Simulation summary

With r2SCAN ΔSCF on r2SCAN+rVV10 geometries, we obtain for a C atom (in C3H5O2; bonded to 2 O and C) of reacted EtCOOH (split into C3H5O2 (on Hf) and H (on O)) on bare monoclinic HfO2(-111) (coverage 0.76 per nm²) (remark: not checked against measurements; other products may be lower; less sure, as electrons probably drifted into a level that the hole pulls down) a C 1s CLS vs. C bonded to 2 O and C in gas-phase propionic acid of -1.13 eV and a final-state (screening) part of the C 1s shift (relative to C bonded to 2 O and C in gaseous EtCOOH) of -1.91 eV. Calculations on a C atom (bonded to O and Mo; one of 3 alike) of intact adsorbed Mo(CO)6 on bare Pd(111) (coverage 0.95 per nm²) with RPBE ΔSCF on r2SCAN+rVV10 geometries (remark: not checked against measurements; at best metastable, as a reacted form is lower) yield a C 1s core-level shift (work function of the adsorbate-free surface added) with respect to C bound to O and Mo in gaseous molybdenum hexacarbonyl of -2.37 eV.